Calculated properties

When an In atom (bonded to 4 O; to 5 O without the defect; 2.51 Å from the defect) at an O vacancy holding one H (charge +1; as H on metal; the missing O was bonded to 3 In and 1 Ga; nearest metals Ga at 1.9 Å, In at 2.5 Å, In at 2.5 Å, In at 2.6 Å and Ga at 3.3 Å) in low-density non-crystalline InGaZnO4 (mass density 5.53 g/cm³) is calculated with r2SCAN (remark: such values missed their lab check, which had only other elements; a learned potential made the glass), the ¹¹⁵In quadrupolar coupling constant C_Q is 199 MHz and the EFG asymmetry parameter η is 0.85.
When an In atom (bonded to 6 O; 3.78 Å from the defect) at an O vacancy holding two H (charge 0; as two H on metals; the missing O was bonded to 4 In; nearest metals In at 2.1 Å, In at 2.4 Å, In at 2.7 Å, In at 2.8 Å and In at 3.5 Å) in am-In2O3 is calculated with r2SCAN (remark: such values missed their lab check, which had only other elements; a learned potential made the glass; includes a lasting rearrangement of the glass), the ¹¹⁵In quadrupolar coupling constant C_Q is 163 MHz and the EFG asymmetry parameter η is 0.47.
We ran LAK on r²SCAN geometries on an In atom (bonded to 6 O at 2.11 to 2.28 Å) in amorphous multicomponent oxide with In, Ga and Zn cations in a mole ratio of 2:2:1 (sample 3, generated by quenching, no defect introduced) (remark: such values missed their lab check, which had only other elements; a learned potential made the glass) and found that its ¹¹⁵In quadrupolar coupling constant C_Q is 106 MHz.
We ran LAK on r²SCAN geometries on an In atom (bonded to 6 O; 3.92 Å from the defect) at interstitial H (charge -1; as H on metal; nearest metals In at 1.8 Å, In at 2.7 Å, In at 2.7 Å, In at 3.1 Å and In at 3.1 Å) in amorphous multicomponent oxide with In, Ga and Zn cations in a mole ratio of 10:1:1 (remark: such values missed their lab check, which had only other elements; a learned potential made the glass; usually not the lowest form at this charge) and found that its ¹¹⁵In quadrupolar coupling constant C_Q is -223 MHz.
We ran HSE06 on r²SCAN geometries on an In atom (bonded to 6 O at 2.11 to 2.32 Å) in amorphous multicomponent oxide with In, Ga and Zn cations in a mole ratio of 4:2:3 (sample 5, generated by quenching, no defect introduced) (remark: such values missed their lab check, which had only other elements; a learned potential made the glass) and found that its ¹¹⁵In quadrupolar coupling constant C_Q is -139 MHz.
We ran LAK on r²SCAN geometries on an In atom (bonded to 6 O; 3.93 Å from the defect) at an O vacancy (charge +2; the missing O was bonded to 1 In and 2 Ga; nearest metals Ga at 2.1 Å, In at 2.3 Å, Ga at 2.8 Å, In at 3.4 Å and Ga at 3.4 Å) in indium gallium oxide (amorphous, 3 In per 1 Ga) (remark: such values missed their lab check, which had only other elements; a learned potential made the glass; includes a lasting rearrangement of the glass) and found that its ¹¹⁵In quadrupolar coupling constant C_Q is -264 MHz.
We ran HSE06 on r²SCAN geometries on an In atom (bonded to 5 O; 3.58 Å from the defect) at an O vacancy holding one H (charge -1; as H on metal; the missing O was bonded to 2 In, 1 Ga and 1 Zn; nearest metals Zn at 1.9 Å, Ga at 2.0 Å, In at 2.1 Å, In at 2.4 Å and Ga at 3.4 Å) in amorphous multicomponent oxide with In, Ga and Zn cations in a mole ratio of 3:1:2 (remark: such values missed their lab check, which had only other elements; a learned potential made the glass; it may ionize in a larger cell; metals trap two of the electrons, and in HSE06 such forms are almost never as stable as charge +1) and found that its ¹¹⁵In quadrupolar coupling constant C_Q is -185 MHz.
We ran r2SCAN on an In atom (bonded to 6 O; to 5 O without the defect; 2.94 Å from the defect) at an O vacancy holding two H (charge +2; as one H on metal and a hydroxyl; the missing O was bonded to 3 In; nearest metals In at 2.0 Å, In at 2.3 Å, In at 2.6 Å, In at 2.9 Å and In at 3.3 Å) in amorphous multicomponent oxide with In, Ga and Zn cations in a mole ratio of 5:1:6 (remark: such values missed their lab check, which had only other elements; a learned potential made the glass) and found that its ¹¹⁵In quadrupolar coupling constant C_Q is -196 MHz and its EFG asymmetry parameter η is 0.34.